DFT-PBEsol run on CaSc2In3 (P4/mmm), (110) surface, 10.1 Å film (remark: doubtful) finished: DOS near E_F (about ±0.2 eV) = 0.710 states/eV per atom
BEEF-vdW run on monoclinic Mg3La2Co2 (C2/m), (100)-oriented surface, 5.0 Å slab finished: DOS near E_F (about ±0.2 eV) = 0.918 states/eV per atom, largest local spin magnetic moment μ_spin = 0.000 μB
BLYP run on tetragonal TaIr8 (I4/mmm), (110)-oriented surface, 11.6 Å slab finished: DOS near E_F (about ±0.2 eV) = 1.174 states/eV per atom
WC run on NiCu2Al2, (0001)-oriented slab, thickness ≈ 10 Å, indices referred to the ordered cell, Mn substituted for the outermost Al finished: DOS near E_F (about ±0.2 eV) = 0.951 states/eV per atom, spin polarisation near the Fermi level = -27.38 %, largest local spin magnetic moment μ_spin = 3.470 μB
WC run on orthorhombic AgCu9 (Pmmm), (110)-oriented surface, 6.3 Å slab (remark: doubtful) finished: DOS near E_F (about ±0.2 eV) = 0.299 states/eV per atom
r2SCAN+D3(BJ) run on Sr2Rh (Fm-3m), (311) surface, 10.9 Å film (remark: doubtful: the cells may differ in a second way, such as a distortion that only some of them made, so their differences needn't come from the stated change) finished: DOS near E_F (about ±0.2 eV) = 0.622 states/eV per atom
rVV10 run on trigonal Mn2CoO6 (P-31m), 2D slab, 2-layer-thick film finished: DOS near E_F (about ±0.2 eV) = 0.555 states/eV per atom, spin polarisation near the Fermi level = -18.87 %, largest local spin magnetic moment μ_spin = 2.522 μB
SOGGA run on WIrCo2, (010)-oriented slab, film thickness ca. 9 Å, Miller–Bravais indices {10-10} in the hexagonal parent, Rh substitution at the outermost Ir positions finished: DOS near E_F (about ±0.2 eV) = 1.097 states/eV per atom, spin polarisation near the Fermi level = -4.67 %, largest local spin magnetic moment μ_spin = 0.617 μB
BLYP run on ZrTiAs2 (R3m) finished: DOS near E_F (about ±0.2 eV) = 0.329 states/eV per atom, avg. Fermi velocity v_F = 2.613 10⁵ m/s
r2SCAN+SOC run on tetragonal BaMgAg2In (I-4m2), (100)-oriented surface, 4.5 Å slab (remark: doubtful) finished: DOS near E_F (about ±0.2 eV) = 0.454 states/eV per atom
DFT-PBEsol run on tetragonal NpCuPO (P4/nmm), (100)-oriented surface, 5.6 Å slab finished: DOS near E_F (about ±0.2 eV) = 1.693 states/eV per atom, spin polarisation near the Fermi level = 84.96 %, largest local spin magnetic moment μ_spin = 2.819 μB
DFT-PBEsol run on Rh4CoGa5 (P4/mmm) finished: DOS near E_F (about ±0.2 eV) = 0.346 states/eV per atom, spin polarisation near the Fermi level = 5.23 %, Hill shear modulus = 80.85 GPa, polycrystalline Young's modulus (Hill) = 214.8 GPa, C11 = 300.5 GPa, C12 = 164.1 GPa
DFT-PBEsol run on tetragonal La5PtZn4 (P4/mmm), (101)-oriented surface, 14.5 Å slab finished: DOS near E_F (about ±0.2 eV) = 1.009 states/eV per atom
DFT-HSE06 run on Y2C, (10-11) film, about 9 Å thick, with Lu for the outermost Y finished: DOS near E_F (about ±0.2 eV) = 0.620 states/eV per atom
DFT-PBEsol run on Ru4GeSi3 (P4/mmm), (110) surface, 10.4 Å film finished: DOS near E_F (about ±0.2 eV) = 0.378 states/eV per atom
optB88-vdW run on 1T'-WTe2 (P21/m), 2D slab, 1 ML finished: DOS near E_F (about ±0.2 eV) = 0.154 states/eV per atom
DFT-HSE06 run on tetragonal BaFeRhP2 (I-4m2), (100)-oriented surface, 5.8 Å slab finished: DOS near E_F (about ±0.2 eV) = 0.193 states/eV per atom, spin polarisation near the Fermi level = -22.12 %, largest local spin magnetic moment μ_spin = 2.793 μB
DFT-r2SCAN run on TaCo3 (P63/mmc) finished: DOS near E_F (about ±0.2 eV) = 0.802 states/eV per atom
r2SCAN+SOC run on monoclinic Ti2TaW2Mo4 (C2/m), (100)-oriented surface, 19.1 Å slab finished: DOS near E_F (about ±0.2 eV) = 0.808 states/eV per atom
DFT-PBEsol run on monoclinic ScBN2 (C2/m), (001)-oriented surface, 4.9 Å slab finished: DOS near E_F (about ±0.2 eV) = 0.150 states/eV per atom
DFT (LDA) run on rhombohedral Ti5Si (R32), (10-10)-oriented surface, 5.7 Å slab finished: DOS near E_F (about ±0.2 eV) = 1.473 states/eV per atom
optPBE-vdW run on Au5Ag, (10-10)-oriented slab, film thickness ca. 9 Å, Miller–Bravais indices {11-20} in the underlying hexagonal lattice finished: DOS near E_F (about ±0.2 eV) = 0.285 states/eV per atom
optPBE-vdW run on orthorhombic CaLaNiCu (Amm2), (110)-oriented surface, 8.5 Å slab finished: DOS near E_F (about ±0.2 eV) = 0.779 states/eV per atom
DFT-r2SCAN run on monoclinic PdTe5 (P2/m), (100)-oriented surface, 20.3 Å slab finished: DOS near E_F (about ±0.2 eV) = 0.466 states/eV per atom